{"formula": "rhombohedral tantalum molybdenum carbide (Ta3MoC4)", "sg": "R-3m", "xc": "r²SCAN", "formation energy per atom [eV per atom]": -0.5}
{"formula": "rhombohedral zinc indium aluminum oxide (Zn2In3AlO8)", "sg": "R-3m", "xc": "DFT-LDA", "remark": "doubtful: it includes the strain energy of another functional's geometry", "formation energy per atom [eV per atom]": -2.0}
{"formula": "monoclinic scandium sodium indium selenide (Sc2NaInSe4)", "sg": "P2/m", "xc": "HSE", "remark": "doubtful: it includes the strain energy of another functional's geometry", "formation energy per atom [eV per atom]": -1.6}
{"formula": "Bi2Te3-type In2Te3", "sg": "R-3m", "lab value": "In2Te3 (F-43m): formation enthalpy = -47.4 kcal/mol (298 K, combustion calorimetry)", "xc": "BEEF-vdW", "formation energy per atom [eV per atom]": -0.2}
{"formula": "orthorhombic lanthanum yttrium arsenide (LaY3As4)", "sg": "Cmmm", "xc": "HSE", "remark": "doubtful: it includes the strain energy of another functional's geometry", "formation energy per atom [eV per atom]": -1.8}
{"formula": "tetragonal strontium calcium telluride (SrCaTe4)", "sg": "P4/nbm", "xc": "vdW-DF3-opt1", "formation energy per atom [eV per atom]": -1.1}
{"formula": "monoclinic chromium tantalum molybdenum carbide (Cr2TaMoC4)", "sg": "Cm", "xc": "r²SCAN", "formation energy per atom [eV per atom]": 0.0}
{"formula": "orthorhombic IrTl2SbO8", "sg": "Cmmm", "xc": "AM05", "remark": "doubtful: it includes the strain energy of another functional's geometry", "formation energy per atom [eV per atom]": -0.8}
{"formula": "trigonal InGa3B4Se8", "sg": "P3m1", "xc": "BEEF-vdW", "remark": "doubtful: it includes the strain energy of another functional's geometry", "formation energy per atom [eV per atom]": -0.1}
{"formula": "orthorhombic vanadium tungsten boride (VWB4)", "sg": "Pmmm", "xc": "r2SCAN+SOC", "formation energy per atom [eV per atom]": -0.4}
{"formula": "trigonal Au-Cu-In-Sn compound AuCu2InSn4", "sg": "P-3m1", "xc": "SOGGA", "remark": "doubtful: it includes the strain energy of another functional's geometry", "formation energy per atom [eV per atom]": -0.1}
{"formula": "Mg3MoO6", "sg": "C2/m", "xc": "r²SCAN", "formation energy per atom [eV per atom]": -2.6}
{"formula": "rhombohedral Ba-Ca-Cu-Ga compound BaCa2Cu2Ga2", "sg": "R-3m", "xc": "GGA-PBEsol", "formation energy per atom [eV per atom]": -0.2}
{"formula": "YZnGa", "sg": "Imm2", "xc": "GGA-PBEsol", "formation energy per atom [eV per atom]": -0.6}
{"formula": "trigonal VZr4S6Se4", "sg": "P3m1", "xc": "HSE", "remark": "doubtful: it includes the strain energy of another functional's geometry", "formation energy per atom [eV per atom]": -1.5}
{"formula": "Ag2Al2STe3", "sg": "Pc", "case": "P1 order with 42% unlike pairs", "xc": "HSE", "formation energy per atom [eV per atom]": -0.6}